As1 F1 W1 (space group #187) by PET-MAD-S 1.6 (machine-learned potential) (remark: doubtful: it includes the strain energy of another functional's geometry) => heat of formation -0.46 eV per atom
As1 B2 N1 (space group #156) by r²SCAN (remark: doubtful: it includes the strain energy of another functional's geometry) => heat of formation 0.28 eV per atom
Mg2SiO4 (space group P-3m1), started as C2/m by GGA-PBEsol => heat of formation -2.71 eV per atom; vs measured: Mg2SiO4 (forsterite, Pnma): formation enthalpy = -2175.7 kJ/mol (298 K)
ordered Mg0.375Zn0.625O (space group #6), ordering with Pm symmetry, 42% of pairs unlike by GGA-PBEsol => heat of formation -1.95 eV per atom
MnZn2S3 (space group I-4m2) by GGA-PBE (remark: doubtful: it includes the strain energy of another functional's geometry) => heat of formation -0.84 eV per atom
ordered In0.5Sc0.5N (space group #156) by SCAN (remark: doubtful: it includes the strain energy of another functional's geometry) => heat of formation -1.01 eV per atom
LiGa2 (space group P6/mmm) by MS2 => heat of formation -0.23 eV per atom
Ag3 Mg1 (space group #65) by AM05 (remark: doubtful: it includes the strain energy of another functional's geometry) => heat of formation -0.10 eV per atom
Cr2 Nb1 O8 Ti1 (space group #65) by GGA-PBEsol => heat of formation -2.46 eV per atom
VHfTaSe6 (space group P3m1) by DFT-LDA (remark: doubtful: it includes the strain energy of another functional's geometry) => heat of formation -0.91 eV per atom
Mo4Fe2B (space group Fd-3m) by GGA-PBE => heat of formation -0.02 eV per atom
Pb1 S5 Sn4 (space group #139) by r²SCAN+rVV10 (remark: doubtful: it includes the strain energy of another functional's geometry) => heat of formation -0.52 eV per atom
As3 In6 P1 Sb2 (space group #25) by PET-MAD-S 1.6+D3(BJ) (machine-learned potential) => heat of formation -0.29 eV per atom
Hf1 O6 Pb2 Zr1 (space group #107) by GGA-PBE => heat of formation -2.54 eV per atom
zinc germanium nitride (space group #187) by DFT-LDA => heat of formation 0.41 eV per atom
S1 Se1 Te6 Ti4 (space group #156) by optB88-vdW (remark: doubtful: it includes the strain energy of another functional's geometry) => heat of formation -0.82 eV per atom
Mg1 Pb2 S3 (space group #31) by PET-OMAD-S (machine-learned potential) => heat of formation -0.81 eV per atom
Hf1 Mo2 N6 Zr3 (space group #164) by PET-MAD-S 1.6 (machine-learned potential) => heat of formation -1.18 eV per atom
Li1 O5 Ta2 (space group #62) by optB88-vdW (remark: doubtful: it includes the strain energy of another functional's geometry) => heat of formation -2.91 eV per atom
As5 O12 Sb3 (space group #1) by r²SCAN+D3(BJ) (remark: doubtful: it includes the strain energy of another functional's geometry) => heat of formation -1.36 eV per atom
39R-silicon carbide by GGA-PBE (remark: doubtful: it includes the strain energy of another functional's geometry) => heat of formation -0.28 eV per atom; vs measured: SiC (phase not stated): formation enthalpy = -0.338 eV/atom (298 K)
InAlTe3 (space group R-3) by GGA-PBEsol => heat of formation -0.28 eV per atom
BaPbF4 (space group P4/nmm) by AM05 (remark: doubtful: it includes the strain energy of another functional's geometry) => heat of formation -2.98 eV per atom
O2 Se2 Ta1 V1 (space group #65) by GGA-PBEsol => heat of formation -1.52 eV per atom